harmonic transition-state theory on rev-vdW-DF2 predicts that the reaction NH3* → NH2* + H* on Ir(111) precovered with 1.9 (EtCp) per nm² (1.61 nm² cell) (remark: this method missed its lab check on clean surfaces' barriers; any barrier to entering the layer is left out) has a log10(sr) at 300 °C, with sr the reactive sticking coefficient without blocking by the layer of -4.7.
harmonic transition-state theory on r2SCAN+rVV10//rev-vdW-DF2 predicts that the reaction CH3OH* → CH2OH* + H* on Mo(110) precovered with 2.3 (Cp) per nm² (1.75 nm² cell) (remark: the same calculation in rev-vdW-DF2 missed its lab check on clean surfaces' barriers; any barrier to entering the layer is left out) has a log10(sr) at 300 °C, with sr the reactive sticking coefficient without blocking by the layer of -2.5.
harmonic transition-state theory on rev-vdW-DF2 gives the reaction Ru(C6H6)(chd)* → Ru(cyclo[CH2CHCHCHCHCH])(C6H6)* + H* on Ru(0001) precovered with 10.1 H per nm² (1.59 nm² cell, chd: 1,3-cyclohexadiene) (remark: this method missed its lab check on clean surfaces' barriers; the search may have missed a lower arrangement of the layer; any barrier to entering the layer is left out; may be too fast, as any rise to the separated fragments isn't counted) a log10(sr) at 300 °C, with sr the reactive sticking coefficient without blocking by the layer of -1.6.
harmonic transition-state theory on optB88-vdW//rev-vdW-DF2 gives TiI4(ads) → TiI3(ads) + I(ads) on TiSi2(111) (C54 phase, Si termination, Cl precoverage 10.3 nm⁻²) (1.36 nm² cell) (remark: the same calculation in rev-vdW-DF2 missed its lab check on clean surfaces' barriers; the layer has a lower arrangement that the search missed; the surface itself rearranges; counts from the reactant's rearranged layer; the top may be too high, as its layer is in a higher form than the reactant's; may include a further rebuilding of the surface; may be too fast, as any rise to the separated fragments isn't counted) a log10(sr) at 300 °C, with sr the reactive sticking coefficient without blocking by the layer of -10.8.
harmonic transition-state theory on optB88-vdW//rev-vdW-DF2 predicts that the reaction CH3CH(CH3)OH* → CH3C(CH3)OH* + H* on Rh(111) precovered with 9.9 CO per nm² (1.01 nm² cell) (remark: the same calculation in rev-vdW-DF2 missed its lab check on clean surfaces' barriers; the barrier may be too low, as DFT didn't follow the whole path; any barrier to entering the layer is left out; may be too fast, as any rise to the separated fragments isn't counted) has a log10(sr) at 300 °C, with sr the reactive sticking coefficient without blocking by the layer of -4.0.
harmonic transition-state theory on RPBE//rev-vdW-DF2 gives the reaction AlH3(N(CH3)3)* → AlH3* + N(CH3)3* on Al-terminated θ-CuAl2(001) precovered with 21.9 Cu per nm² (1.46 nm² cell) (remark: the layer has a lower arrangement that the search missed; the barrier may be far too high, as the path may not begin at the reactant's lowest pose; the surface itself rearranges; counts from the reactant's rearranged layer; the top may be too high, as its layer is in a higher form than the reactant's; the layer is metastable; may be too fast, as any rise to the separated fragments isn't counted) a log10 of the reaction probability per gas-surface collision at 300 °C of -4.6.
harmonic transition-state theory on RPBE//rev-vdW-DF2 gives Si3H8* → SiH3SiHSiH3* + H* on O-precovered, Si-terminated tetragonal MoSi2(112) (12.1 O/nm²) (1.24 nm² cell) (remark: the layer has a lower arrangement that the search missed; the surface itself rearranges; may include a further rebuilding of the surface) a log10(sr) at 300 °C, with sr the reactive sticking coefficient without blocking by the layer of -17.3.